First-principles data

1. second intermediate (INT2) in Si-N bond cleavage by OH⁻(aq) in silicon nitride represented by the cluster SiF3-NHSiH3, 6 further explicit waters, etchant at 1 mol/L, associative path; at this point: adduct: ωB97M-V/SMD//B3LYP-D4 Wiberg bond order between the central Si and the leaving N 0.60, IAO atomic charge at the Si centre 1.90 e, IAO-derived partial atomic charge on the N being displaced -1.17 e